Computed values

## WAs2 [C2/m], r2SCAN structure, axes b < c < a
PBEsol + Boltzmann transport with a constant mean free path results
remark: the same calculation in r2SCAN missed its lab check; so anisotropic that a polycrystal's value can lie far from the mean
Hall carrier concentration nH at 295 K (from the magnitude of the mean RH): 3.40 ×10²² cm⁻³
ratio of Hall mobility to mean free path (in nm) at 295 K: 0.842 cm²/Vs